Simulation summary

| Compound | Space group | Functional | Remark | E_mix (ref. In2Ga3As5 and In2Al3As5, both C2) [meV atom⁻¹] |
|---|---|---|---|---|
| GaAl2In2As5 | C2 | TPSS | doubtful: it includes the strain energy of another functional's geometry | 0.971 |